{"formula": "Mg2Ni2Sn", "sg": "Immm", "xc": "r2SCAN+rVV10", "ρ_calc [g/cm3]": 5.77, "formation energy with respect to competing phases [meV atom⁻¹]": 59, "E_coh [eV/atom]": 3.56, "electronic density of states at the Fermi level N(EF) [per eV per atom]": 0.42}
{"formula": "ordered ScIn1.5Al0.5", "sg": "#65", "xc": "r²SCAN", "ρ_calc [g/cm3]": 5.98, "formation energy with respect to competing phases [meV atom⁻¹]": 40, "E_coh [eV/atom]": 3.58, "electronic density of states at the Fermi level N(EF) [per eV per atom]": 0.48}
{"formula": "Ir2S3", "sg": "#60", "xc": "r2SCAN+rVV10", "ρ_calc [g/cm3]": 10.19, "formation energy with respect to competing phases [meV atom⁻¹]": -24, "E_coh [eV/atom]": 5.40, "lab value": "density 10.2 g/cm³, cohesive energy 5.06 eV per atom"}
{"formula": "Ti3Sn", "sg": "Pm-3n", "xc": "r²SCAN", "ρ_calc [g/cm3]": 5.95, "formation energy with respect to competing phases [meV atom⁻¹]": -48, "E_coh [eV/atom]": 4.67, "electronic density of states at the Fermi level N(EF) [per eV per atom]": 0.61, "lab value": "Ti3Sn (P63/mmc): density 6 g/cm³"}
{"formula": "Ta2Sn", "sg": "#139", "xc": "vdW-DF3-opt2", "ρ_calc [g/cm3]": 14.07, "formation energy with respect to competing phases [meV atom⁻¹]": 30, "electronic density of states at the Fermi level N(EF) [per eV per atom]": 0.43}
{"formula": "Ta2NbTe6", "sg": "C2/m", "xc": "r2SCAN+rVV10", "ρ_calc [g/cm3]": 8.42, "formation energy with respect to competing phases [meV atom⁻¹]": -5, "E_coh [eV/atom]": 4.75, "electronic density of states at the Fermi level N(EF) [per eV per atom]": 0.36}
{"formula": "Mg2HfZr2", "sg": "#139", "xc": "r²SCAN", "ρ_calc [g/cm3]": 6.01, "formation energy with respect to competing phases [meV atom⁻¹]": -4, "E_coh [eV/atom]": 4.27, "electronic density of states at the Fermi level N(EF) [per eV per atom]": 0.69}
{"formula": "Ca2YO3", "sg": "#71", "xc": "r²SCAN", "ρ_calc [g/cm3]": 4.39, "formation energy with respect to competing phases [meV atom⁻¹]": 97, "E_coh [eV/atom]": 5.93, "electronic density of states at the Fermi level N(EF) [per eV per atom]": 0.23}
{"formula": "Ti2Ag", "sg": "#139", "xc": "r²SCAN", "ρ_calc [g/cm3]": 6.60, "formation energy with respect to competing phases [meV atom⁻¹]": -6, "E_coh [eV/atom]": 4.12, "electronic density of states at the Fermi level N(EF) [per eV per atom]": 0.54}
{"formula": "Cu2CdSnTe2Se2", "sg": "#42", "xc": "r2SCAN+rVV10", "ρ_calc [g/cm3]": 5.95, "formation energy with respect to competing phases [meV atom⁻¹]": 32, "E_coh [eV/atom]": 3.26}
{"formula": "PTeSe3", "sg": "#160", "xc": "r2SCAN+rVV10", "ρ_calc [g/cm3]": 5.64, "formation energy with respect to competing phases [meV atom⁻¹]": 251, "E_coh [eV/atom]": 2.65, "electronic density of states at the Fermi level N(EF) [per eV per atom]": 0.56}
{"formula": "KPd2Pb2", "sg": "I4/mmm", "xc": "r²SCAN", "ρ_calc [g/cm3]": 8.18, "formation energy with respect to competing phases [meV atom⁻¹]": 45, "E_coh [eV/atom]": 3.23, "electronic density of states at the Fermi level N(EF) [per eV per atom]": 0.31}
{"formula": "NbAu", "sg": "#129", "xc": "r²SCAN", "ρ_calc [g/cm3]": 13.54, "formation energy with respect to competing phases [meV atom⁻¹]": 63, "E_coh [eV/atom]": 5.05, "electronic density of states at the Fermi level N(EF) [per eV per atom]": 0.75}
{"formula": "CaPtZn2", "sg": "#63", "xc": "r²SCAN", "ρ_calc [g/cm3]": 8.07, "formation energy with respect to competing phases [meV atom⁻¹]": 26, "E_coh [eV/atom]": 3.33, "electronic density of states at the Fermi level N(EF) [per eV per atom]": 0.49}
{"formula": "CuGe12Si16P3", "sg": "P1", "xc": "r²SCAN", "ρ_calc [g/cm3]": 3.71, "formation energy with respect to competing phases [meV atom⁻¹]": 70, "E_coh [eV/atom]": 4.21}
{"formula": "beta-SnSe", "sg": "Cmcm", "xc": "r2SCAN+rVV10", "ρ_calc [g/cm3]": 6.21, "formation energy with respect to competing phases [meV atom⁻¹]": 20, "E_coh [eV/atom]": 3.54, "lab value": "SnSe (Pnma): cohesive energy 619 kJ/mol (heats of formation); SnSe (orthorhombic distorted rock salt, Pnma): density 6.18 g/cm³ (300 K)"}
{"formula": "antiperovskite Y3AlC", "xc": "r²SCAN", "ρ_calc [g/cm3]": 4.35, "formation energy with respect to competing phases [meV atom⁻¹]": -92, "E_coh [eV/atom]": 5.25, "electronic density of states at the Fermi level N(EF) [per eV per atom]": 0.09}
{"formula": "Ga2Ge4O11", "sg": "#2", "xc": "r2SCAN+rVV10", "ρ_calc [g/cm3]": 4.21, "formation energy with respect to competing phases [meV atom⁻¹]": 130, "E_coh [eV/atom]": 5.00}
{"formula": "(H3O)2TiF6", "sg": "#92", "xc": "r2SCAN+rVV10", "ρ_calc [g/cm3]": 2.36, "formation energy with respect to competing phases [meV atom⁻¹]": 1, "E_coh [eV/atom]": 4.12}
{"formula": "NbS2Cl2", "sg": "C2/m", "xc": "r2SCAN+rVV10", "ρ_calc [g/cm3]": 3.50, "formation energy with respect to competing phases [meV atom⁻¹]": -52, "E_coh [eV/atom]": 4.39, "lab value": "density 3.45 g/cm³ (monoclinic, X-ray density)"}
{"formula": "Al2Se3", "sg": "I41md", "xc": "r2SCAN+rVV10", "ρ_calc [g/cm3]": 3.55, "E_coh [eV/atom]": 4.09, "lab value": "Al2Se3 (phase not stated): cohesive energy 3.93 eV per atom (heats of formation); Al2Se3 (wurtzite, P63mc): density 3.9 g/cm³"}
{"formula": "Ca2TaMoO6", "sg": "#11", "xc": "r2SCAN+U", "ρ_calc [g/cm3]": 6.14, "formation energy with respect to competing phases [meV atom⁻¹]": -13}
{"formula": "ZrCd", "sg": "#129", "xc": "r²SCAN", "ρ_calc [g/cm3]": 7.75, "formation energy with respect to competing phases [meV atom⁻¹]": 12, "E_coh [eV/atom]": 3.51, "electronic density of states at the Fermi level N(EF) [per eV per atom]": 0.70}
{"formula": "PtSi2", "sg": "#58", "xc": "r²SCAN", "ρ_calc [g/cm3]": 8.70, "formation energy with respect to competing phases [meV atom⁻¹]": 42, "E_coh [eV/atom]": 5.42, "electronic density of states at the Fermi level N(EF) [per eV per atom]": 0.33}
{"formula": "ScFeGe2", "sg": "#55", "xc": "r²SCAN", "ρ_calc [g/cm3]": 6.50, "formation energy with respect to competing phases [meV atom⁻¹]": 9, "E_coh [eV/atom]": 4.59, "electronic density of states at the Fermi level N(EF) [per eV per atom]": 0.44}
{"formula": "YPt4Ga6", "sg": "P-6m2", "xc": "r²SCAN", "ρ_calc [g/cm3]": 11.52, "formation energy with respect to competing phases [meV atom⁻¹]": 14, "E_coh [eV/atom]": 4.80, "electronic density of states at the Fermi level N(EF) [per eV per atom]": 0.35}
{"formula": "ScZr4Se8", "sg": "#166", "xc": "r²SCAN", "ρ_calc [g/cm3]": 5.51, "formation energy with respect to competing phases [meV atom⁻¹]": 2, "E_coh [eV/atom]": 5.27, "electronic density of states at the Fermi level N(EF) [per eV per atom]": 0.38}
{"formula": "Ti4WC5", "sg": "#12", "xc": "r²SCAN", "ρ_calc [g/cm3]": 7.14, "formation energy with respect to competing phases [meV atom⁻¹]": 15, "E_coh [eV/atom]": 7.31, "electronic density of states at the Fermi level N(EF) [per eV per atom]": 0.25}
{"formula": "langbeinite-type Cs2Mg2W3O12", "xc": "r²SCAN", "ρ_calc [g/cm3]": 5.41, "formation energy with respect to competing phases [meV atom⁻¹]": -2, "E_coh [eV/atom]": 5.86}
{"formula": "Zr2C", "sg": "#166", "xc": "vdW-DF-cx", "ρ_calc [g/cm3]": 6.39, "formation energy with respect to competing phases [meV atom⁻¹]": 18, "electronic density of states at the Fermi level N(EF) [per eV per atom]": 0.51}
{"formula": "CuCdMn2O6", "sg": "#12", "xc": "r2SCAN+U", "ρ_calc [g/cm3]": 5.31, "formation energy with respect to competing phases [meV atom⁻¹]": 46}
{"formula": "RbAu4In6", "sg": "#187", "xc": "r²SCAN", "ρ_calc [g/cm3]": 9.99, "formation energy with respect to competing phases [meV atom⁻¹]": 4, "E_coh [eV/atom]": 2.95, "electronic density of states at the Fermi level N(EF) [per eV per atom]": 0.32}